First-principles data

Within GGA-PBEsol, ordered Rb₀.₅K₀.₅AuC₂ (P4̄m2, No. 115) is found to have an E_form of 0.28 eV/atom. Within GFN1-xTB (tight binding), ordered Ge₀.₄₃₇₅Si₀.₅₆₂₅ (P3m1, No. 156) is found to have an atomic volume of 23.0 Å3/atom. Within r²SCAN+D3(BJ), LaThSe4Cl4 (C2) is found to have a mean bond length at the Th site for 8-fold coordination of 2.888 Å and a mean bond length at the La site for 8-fold coordination of 2.977 Å. Within r²SCAN+rVV10, SnTi₂S₆ (C2/m, No. 12) is found to have an E_form of -1.22 eV/atom. Li₂TlSbO₄ (I4̄2m, No. 121) was studied in HISS+SOC, where its calculated smallest valence-to-conduction band gap at the same k-point equals 3.681 eV, its hole effective mass mh* harmonically averaged over directions equals 1.248 m0, its elastic tensor component C11 equals 89.99 GPa, its elastic tensor component C12 equals 51.75 GPa, its elastic tensor component C13 equals 40.35 GPa and its elastic tensor component C33 equals 65.98 GPa. Within GGA-PBEsol, FrPbF₃ (R3c, No. 161) is found to have a direction-averaged optical dielectric constant of 3.162, a polarization-averaged long-wavelength refractive index of 1.778 and an optical anisotropy Δn (ne − no) of -0.001. Ba3ZnN2O (P4/mmm) was studied in r²SCAN, where its atomic volume equals 22.1 Å3/atom. Within GGA-PBEsol, KCuF₂ (R3̄m, No. 166) is found to have a bulk modulus K of 23 GPa.